First-principles data

PdAg2F5 [P-1], neutral Ag vacancy, 32-atom cell, from the pure elements; DFT-PBEsol; formation energy 0.09 eV